Computed values

Ir-Ni-Zn compound IrNi5Zn4 [No. 123], (110) face, 3.7 Å thick layer
functional: r2SCAN meta-GGA
density of electronic states g(E) within roughly 0.2 eV on either side of the Fermi level: 0.835 states/eV per atom

Zn5SeTe4 [No. 8], neutral Zn_Te (site 4 of 4), periodic cell with 30 atoms
functional: HSE12s
computed max. energy gap near EF: 0.959 eV
computed energy separation between the highest filled and lowest empty states: 0.959 eV

LaRhSiN (100) surface [No. 129], 4.0 Å thick layer
functional: r2SCAN+SOC
E_surf: 1.46 J m-2

Sn3Ge2Se10 [No. 2], neutral Ge_Sn (site 2 of 2), 30-atom supercell, referenced to the pure elements
functional: MACE-MPA-0 (machine-learned potential)
remark: doubtful: it includes the strain energy of another functional's geometry
formation energy E_f: 0.62 eV

LaYFe2CGe2 [Cm], (010) surface, 4.0 Å film
functional: DFT (PBEsol)
mean NN distance: 2.121 angstrom
extent of the slab's atomic coordinates along the surface normal: 2.991 angstrom
shortest interatomic contact: 1.732 angstrom

rock-salt InAs [No. 225], Sc_In, 1/16 substitution
functional: r2SCAN meta-GGA
remark: doubtful
substitution energy: -2.25 eV

Ba3FeRuO8 [R3m]
functional: r2SCAN meta-GGA
remark: doubtful: the average over energy may be far from the value at the Fermi level itself, and can even change the other way
density of electronic states g(E) within roughly 0.4 eV on either side of the Fermi level: 0.391 states/eV per atom

Au7AgIn2Sb2 [C2/m], Bi substituting for Sb, 1 in 4
functional: r2SCAN+SOC
density of electronic states g(E) within roughly 0.4 eV on either side of the Fermi level: 0.392 states/eV per atom

Ca-Pd-Sn compound CaPd4Sn2 [No. 140], (101) face, 11.6 Å thick layer
functional: optPBE-vdW
computed VBM–CBM gap: 0.00 eV

SrSbAsO6 [P312], neutral H interstitial, 27-atom cell, from the pure elements
functional: SevenNet-0 (machine-learned potential)
formation energy E_f: 0.29 eV

Rb2TeBr4I2 [No. 87], neutral Te_I, periodic cell with 36 atoms
functional: DFT-LDA
computed max. energy gap near EF: 1.343 eV
computed energy separation between the highest filled and lowest empty states: 0.000 eV

Ba8Mg [I4/mmm], (101) surface, 9.0 Å film
functional: PET-OMat-S (machine-learned potential)
E_surf: 0.25 J m-2

GeSi3 [No. 25], neutral V_Si (next to 2 Ge and 2 Si), in the germanium-rich limit, using a cell of 32 atoms
functional: DFT (PBEsol)
formation energy E_f: 2.89 eV

SnGe4S3Te2 [R3m], (11-20) surface, 8.1 Å film
functional: HSE06 hybrid DFT
computed lowest direct band-gap energy E_dir: 1.309 eV

CaLaCuTe3 [P21/m], (010) surface, 4.3 Å film
functional: MACE-MPA-0 (machine-learned potential)
E_surf: 0.39 J m-2

Y-Ni-Ga-Al compound YNi4Ga2Al [No. 166], (10-10) face, 5.8 Å thick layer
functional: HSE06 hybrid DFT
remark: doubtful
density of electronic states g(E) within roughly 0.2 eV on either side of the Fermi level: 0.464 states/eV per atom

barium tantalum oxide BaTa4O6 [No. 123], Zr_Ba, 1/4 substitution
functional: r2SCAN+rVV10+SOC
substitution energy: 4.71 eV

Pt-Ni compound Pt3Ni5 [No. 123]
functional: MEAM (force field)
atomic volume: 12.6 Å³ per atom

Ca3NiAl3Si2 [P-62m], (10-10) surface, 17.7 Å film
functional: HSE06 hybrid DFT
remark: doubtful: it includes the strain energy of another functional's geometry
E_surf: 1.13 J m-2

barium strontium silicide BaSrSi [No. 216]
functional: MS-B86bl
average electron effective mass: 1.13 m_0

tin silicide Sn2Si3 [No. 8], neutral H_i, periodic cell with 30 atoms
functional: HSE06 hybrid DFT
density of electronic states g(E) within roughly 0.4 eV on either side of the Fermi level: 0.118 states/eV per atom

MgPb3S3Se [Cm], (010) surface, 10.2 Å film
functional: DFT (PBEsol)
ionization potential: 4.64 eV

tantalum niobium vanadium nitride Ta2NbV3N6 [No. 174], neutral vanadium-on-Ta antisite defect (site 2 of 2), 36-atom supercell, referenced to the pure elements
functional: r2SCAN meta-GGA
formation energy E_f: 0.68 eV

calcium iridium boride CaIr2B2 [No. 70], (010) face, 9.2 Å thick layer
functional: r2SCAN meta-GGA
E_surf: 2.02 J m-2

orthorhombic perovskite SrZrO3 [No. 62], Rb_Sr, 1/8 substitution
functional: GAM
computed max. energy gap near EF: 3.763 eV
computed energy separation between the highest filled and lowest empty states: 0.000 eV

Cu2HgSiSe4 [No. 31], Fe_Hg, 1/4 substitution
functional: DFT-LDA
remark: doubtful: it includes the strain energy of another functional's geometry
substitution energy: 0.76 eV

GeSb2Se2Te2 [No. 166]
functional: MACE-MPA-0 (machine-learned potential)
atomic volume: 27.7 Å³ per atom

In2S2Se [No. 166]
functional: r2SCAN+D3(BJ)
average electron effective mass: 0.25 m_0

Tl2In2ZrTe4 [P-1]
functional: DFT (PBEsol)
excess enthalpy over a mechanical mixture of C2/m Tl4ZrTe4 and C2/m In4ZrTe4: -0.056 meV per atom

In5Ga3Te4Se4 [No. 156], As_Se (site 2 of 4), 1/12 substitution
functional: r2SCAN+D3(BJ)
remark: doubtful: the moment doesn't fit the electron count, so bands are partly filled on this k-mesh
M_tot per cell: 0.556 Bohr magnetons
max. atomic spin moment ms: 0.125 Bohr magnetons

Mn-Fe-Al compound MnFeAl2, slab cut parallel to the (110) plane, about 8 Å thick, with indium in place of the outermost aluminum
functional: vdW-DF-C09
total magnetic moment per atom: 0.96 μB per atom

lanthanum scandium iron oxide LaScFe2O6 [No. 146], neutral V_La, 40-atom supercell, referenced to the pure elements
functional: r2SCAN+rVV10
formation energy E_f: 9.82 eV